Simulation summary

Calculations on the vanadium tungsten nitride VWN$_{2}$ (Imm2, orthorhombic) with SevenNet-0 (machine-learned potential) yield a mean atomic volume of 9.6 Å³/atom.
Calculations on Nb2AsP (Pmm2) with GGA-PBEsol yield a lowest ω$_{opt}$(Γ) (< 0 if imaginary) of 81.88 cm-1.
Calculations on a neutral Si vacancy (site 1 of 5) in Si5C (P-6m2) (36-atom cell) with GGA-PBEsol yield an electronic DOS in a window of about ±0.4 eV centered on the Fermi energy of 0.224 states/eV per atom.
With r2SCAN+rVV10, we obtain for the point defect Cl$_{Se}$ (site 1 of 6) in NbSSe$_{3}$W (Pm, monoclinic) (8.33% Cl substitution) (remark: doubtful) an electronic DOS in a window of about ±0.4 eV centered on the Fermi energy of 0.362 states/eV per atom.
Calculations on the point defect Zn$_{Al}$ (site 1 of 3) in gallium aluminum oxide GaAl$_{3}$O$_{6}$ (R3, rhombohedral) (sublattice concentration 1/12) with r²SCAN yield a net spin magnetization integrated over the cell of 1 Bohr magnetons and a largest local magnetic moment (spin contribution) of 0.117 Bohr magnetons.
With GGA-PBEsol, we obtain for the (110) facet of gallium phosphide GaP (7.8 Å slab) a specific surface energy of 0.86 J/m^2. Measurements on the (110) surface of GaP (F-43m) find a surface energy of 1.9 J/m² (zinc-blende, (110) face).
With GGA-PBEsol, we obtain for the neutral point defect V$_{Si}$ (site 1 of 3) in zirconium titanium silicide ZrTi$_{3}$Si$_{8}$ (C222, orthorhombic) (pure-element reservoirs, 24-atom supercell) a formation enthalpy of 2.85 eV.
Calculations on the CSi$_{2}$ (10$\bar{1}$0) surface (P$\bar{3}$m1, trigonal) (11.1 Å slab) with non-SCC DFTB (tight binding) yield a specific surface energy of 1.64 J/m^2.
With GGA-PBE, we obtain for F<sub>O</sub> (next to 2 Co and 4 Li) in lithium cobaltate (P4/mmm, tetragonal) (25% F) (remark: doubtful) an electronic DOS in a window of about ±0.4 eV centered on the Fermi energy of 0.699 states/eV per atom, a spin polarization P close to the Fermi level of -58.06 %, a net spin magnetization integrated over the cell of 6.315 Bohr magnetons and a largest local magnetic moment (spin contribution) of 2.441 Bohr magnetons.
Calculations on the point defect Bi$_{Ge}$ in GeO$_{4}$Zr (P4/nbm, tetragonal) (sublattice concentration 1/4) with PET-OMat-S (machine-learned potential) yield an energy of substitution of 3.35 eV.
Calculations on the (11-20) surface of ferroelectric LiTaO3 (R3c) (7.7 Å film) with CHGNet 0.3.0 (machine-learned potential) yield a specific surface energy of 1.04 J/m^2.
Calculations on an isolated sheet of InSSb$_{3}$Se$_{4}$Te with GGA-PBE (remark: doubtful: it includes the strain energy of another functional's geometry) yield a ΔE$_{f}$ of -0.25 eV per atom.
Calculations on the (100) surface plane of HfNbO4 (hafnium niobium oxide) (Pmmn) (7.1 Å slab) with PET-OMat-S (machine-learned potential) yield a specific surface energy of 0.84 J/m^2.
Calculations on an isolated sheet of Ge$_{4}$Se$_{3}$Te with HSE06 (remark: doubtful: it includes the strain energy of another functional's geometry) yield a mixing energy relative to isostructural GeSe and GeTe sheets of 6.719 meV/atom.
With GGA-PBEsol, we obtain for SnCdSeTe (R3m) (remark: doubtful: it includes the strain energy of another functional's geometry) a ΔE$_{f}$ of -0.34 eV per atom.
Calculations on a sheet of InGaSe2 (Pm) (1 layer) with CHGNet 0.3.0+D3(BJ) (machine-learned potential) yield a cleavage energy E$_{cl}$ of 0.38 J/m^2.
Calculations on the neutral point defect V$_{Pb}$ in Pb$_{2}$SSe (R$\bar{3}$m, rhombohedral) (pure-element reservoirs, 28-atom supercell) with PW91 (remark: doubtful: it includes the strain energy of another functional's geometry) yield a formation enthalpy of 2.41 eV.
Calculations on Al$_{6}$BGaN$_{8}$ (Pm, monoclinic) with GGA-PBEsol yield a direction-averaged hole mass m$_{h}$ (harmonic mean) of 0.838 mₑ and a highest zone-center phonon frequency of the computed cell of 953.2 cm-1.
Calculations on the point defect Fe$_{Mo}$ in tungsten molybdenum selenide WMoSe$_{4}$ (P$\bar{6}$m2, hexagonal) (-1.6% biaxial strain in the (0001) plane, 1/4 doping) with GGA-PBE (remark: doubtful: it includes the strain energy of another functional's geometry) yield an energy of substitution of 2.27 eV.
Calculations on the (010) surface of AuCuSn2 (Pnnm) (3.6 Å film) with rev-vdW-DF2 yield an electronic DOS in a window of about ±0.2 eV centered on the Fermi energy of 0.535 states/eV per atom.
With SCAN, we obtain for the (001) surface of FeSi-type RuSi (P213) (7.0 Å film) a work function φ of 4.75 eV.
With MACE-MPA-0 (machine-learned potential), we obtain for the point defect C$_{N}$ (site 2 of 4) in gallium aluminum nitride GaAl$_{3}$N$_{4}$ (Pm, monoclinic) (sublattice concentration 1/16) an energy of substitution of 3.25 eV.
With GGA-PBE, we obtain for the (11-20) surface of HfMoN2 (P-6m2) (7.4 Å film) a work function φ of 4.06 eV.
With r²SCAN, we obtain for the titanium nickel silicide TiNiSi$_{2}$ (P4/mmm, tetragonal) an electronic DOS in a window of about ±0.4 eV centered on the Fermi energy of 0.458 states/eV per atom.
With PET-MAD-S 1.6 (machine-learned potential), we obtain for Ga2Al2SbAs3 (Fmm2) a Voigt–Reuss–Hill shear modulus of 36.97 GPa, an E$_{VRH}$ of 92.68 GPa, a highest zone-center phonon frequency of the computed cell of 357.6 cm-1 and a mixing enthalpy with respect to P$\bar{4}$m2 GaAlAs$_{2}$ and P$\bar{4}$m2 GaAlSb$_{2}$ of 19.37 meV/atom.
With GGA-PBE, we obtain for Li substituting for Hg in HgZn3S3Se (P3m1) (1 in 4) a unit-cell parameter a of 3.906 Å, a unit-cell parameter c of 13.23 Å, a doped-site bond distance d$_{avg}$, averaged over the 4 nearest neighbours of 2.436 Å and a volume change per atom of -2.724 %.
Calculations on the neutral point defect Li$_{Fe}$ in lithium iron phosphide LiFeP (P4/nmm, tetragonal) (pure-element reservoirs, 24-atom supercell) with GGA-PBE yield a formation enthalpy of 0.71 eV.
With PBE+D3(BJ), we obtain for the As$_{2}$Ga$_{3}$Sb (11$\bar{2}$0) surface (P3m1, trigonal) (8.3 Å slab) a theoretical direct band gap of 1.036 eV.
Calculations on the γ-BrCu (110) surface (11.8 Å slab) with PW91 (remark: doubtful: the cells may differ in a second way, such as a distortion that only some of them made, so their differences needn't come from the stated change) yield an EA of 4.00 eV.
With r²SCAN, we obtain for the (001) facet of hafnium vanadium oxide HfVO$_{4}$ (P2$_{1}$, monoclinic) (9.9 Å slab) a magnetization M of 0.17 Bohr magnetons per atom.
With GGA-PBEsol, we obtain for the zirconium sulfide ZrS$_{2}$ (Pca2$_{1}$, orthorhombic) a ΔE$_{f}$ of -1.55 eV per atom. In experiments on ZrS2 (α, P-3m1), the formation enthalpy is -577.39 kJ/mol (298 K).
With LDA, we obtain for Se$_{4}$TeZn$_{5}$ (R3m, rhombohedral) a theoretical direct band gap of 0.425 eV.